Simulation summary

Within r2SCAN, the (100) surface plane of Cu₂MnAl Heusler alloy (outermost layer 2 Cu, subsurface MnAl) is found to have a work function of 4.42 eV.
Within r2SCAN, the (110) surface plane of CaZnO₂ (space group Pna2₁, No. 33) (outermost layer ZnO, subsurface ZnO, from the bulk band edges) is found to have an ionization potential of 6.75 eV.
Within r2SCAN+rVV10, the (100) surface plane of Y₅AlTe₄ (space group I4/m, No. 87) (outermost layer half a layer of YTe, subsurface YAl and, on the other side, outermost layer half a layer of YTe, subsurface Te) is found to have a mean surface energy of 0.90 J/m² and a mean tensile surface stress averaged over directions of 0.9 N/m.
The (010) surface plane of FeAlF₅ (space group Immm, No. 71) (outermost layer F, subsurface FeAlF₃) was studied in r2SCAN+U, where its outer atoms move out from slab middle (F) equals -0.04 Å.
The (100) surface plane of Mg₃Au₂Sn (space group P4/mmm, No. 123) (outermost layer 3 Mg, subsurface Au₂Sn and, on the other side, outermost layer Au₂Sn, subsurface 3 Mg) was studied in r2SCAN, where its mean surface energy equals 0.99 J/m² and its mean tensile surface stress averaged over directions equals 0.4 N/m.
The Hf-Hf pair (Hf_{Si}–Hf_{Si}) in beta-Si₃N₄ (space group P6₃/m, No. 176) was studied in HSE06 (remark: some electrons of Hf_Si–Hf_Si(-3) may be the host's own), where its net spin moment (charge -3) equals 1 μB.
He migration by the interstitial mechanism in CdTe (zinc-blende, charge 0) was studied in r2SCAN (remark: this method missed its lab check), where its migration barrier (in all three dimensions) equals 0.41 eV.
The (211) surface plane of CeReB₄ (space group Pbam, No. 55) (outermost layer 4 B, subsurface ReB₂) was studied in r2SCAN, where its work function equals 3.84 eV.
Within r2SCAN, the (100) surface plane of Ba₃Ti₂O₇ (space group I4/mmm, No. 139) (outermost layer Ba₃Ti₂O₇, subsurface Ba₃Ti₂O₇, from the bulk band edges) is found to have an ionization potential of 4.62 eV.
Ca₂Cu₃ (space group P-3m1, No. 164) was studied in r2SCAN+rVV10, where its exfoliation energy equals 59.5 meV/Å², its exfoliation energy equals 173 meV/atom, its layer states at Fermi level equals 0.61 per eV per atom, its layer work function equals 2.93 eV and its layer thickness between outermost nuclei equals 4.55 Å.
Within r2SCAN with HSE06 band edges, a vacancy on the Si sublattice (V_{Si}) in AgGeSiP₃ (space group Cm, No. 8) (in the growth that favours it most) is found to have a formation energy with Fermi level in mid gap of 0.53 eV.
The (310) surface plane of CuSe₂O₅ (space group C2/c, No. 15) (outermost layer Se (out of SeO₂), subsurface 3 O, 2 O (out of SeO₂) and Cu₂Se₂) was studied in r2SCAN+rVV10, where its outer atoms move out from slab middle (Se) equals -0.05 Å.
Within r2SCAN with HSE06 band edges, a substitutional Si impurity at the Al site (Si_{Al}) in CuAl₃P₂Se₂ (space group P-4m2, No. 115) (site 1d at 0 0 0.5, in the growth that favours it most) (remark: further charges may be stable) is found to have a formation energy with Fermi level at valence band top (charge +1) of -0.20 eV and a formation energy with Fermi level at valence band top (charge -1) of 3.42 eV.
A neutral vacancy on the H sublattice (V_{H}) in C₄H₂₀MnN₄Te₂ (space group C2/c, No. 15) (site 8f at 0.06 0.12 0.33, H-rich) was studied in r2SCAN+rVV10, where its formation energy equals 1.24 eV.
Interstitial Zn in Zn3(AsO4)2 (space group P21/c) was studied in r2SCAN with HSE06 band edges, where its unpaired electrons (charge +2) equals 0.00, its unpaired electrons (charge +1) equals 1 and its unpaired electrons (charge 0) equals 0.00.
A Ga-on-La antisite (Ga_{La}) in NaLaGa₄S₈ (space group Fddd, No. 70) (site 8b at 0.12 0.12 0.62) was studied in r2SCAN with HSE06 band edges (remark: further charges may be stable), where its transition level above valence band (-1/-2) equals 1.81 eV and its transition level below conduction band (-1/-2) equals 1.41 eV.
Within r2SCAN, a neutral Nb vacancy in Ba2Nb15O32 (space group R-3) (site 18f at 0.02 0.22 0.53, Nb-rich) is found to have a unrelaxed formation energy of 6.00 eV.
A neutral Al vacancy in In3AlSb4 (space group I-42m) (Al-rich) was studied in r2SCAN+rVV10, where its unrelaxed formation energy equals 3.20 eV.
Within r2SCAN+rVV10, the (010) surface plane of BaAu₂SnS₄ (space group C222₁, No. 20) (outermost layer Ba, subsurface 2 S) is found to have a tensile surface stress averaged over directions of 0.1 N/m.
Within HSE06, Ga on Si's site next to interstitial H in diamond cubic Si (space group Fd-3m) (remark: shallow levels aren't counted) is found to have an only stable charge of 0 e.
Within r2SCAN+rVV10, the (110) surface plane of HgZnTe₂ (space group I-42d, No. 122) (outermost layer Te, subsurface HgZn) is found to have a surface energy of 0.35 J/m².
Within r2SCAN, the (110) surface of zinc-blende BeSe (space group F-43m) (ending in BeSe over BeSe) is found to have a surface energy of 0.57 J/m².
Within r2SCAN with HSE06 band edges, a vacancy on the O sublattice (V_{O}) in titanite-type CaAlTaO₅ (site 8f at 0.19 0.44 0.91) is found to have a zero phonon line (hole capture at charge 0) of 3.78 eV, a relaxation energy (hole capture at charge 0) of 1.34 eV, a mean phonon energy (hole capture at charge 0) of 64 meV, a lower bound on the Huang Rhys factor (hole capture at charge 0) of 21.0, a classical barrier to nonradiative capture (hole capture at charge 0) of 1.10 eV and an emission peak if radiative (hole capture at charge 0) of 2.43 eV.
The (0001) surface plane of Zr₅Sn₂C₃ (space group R-3m, No. 166) (outermost layer Zr, subsurface C and, on the other side, outermost layer Sn, subsurface Zr and C) was studied in r2SCAN, where its mean surface energy equals 1.95 J/m² and its mean tensile surface stress averaged over directions equals 2.4 N/m.